First-principles data

lanthanum gold antimonide LaAuSb2 [No. 129], (101) surface, terminated by Sb over AuSb by r2SCAN+rVV10 → outward displacement of the outermost Sb atoms relative to the slab centre 0.11 Å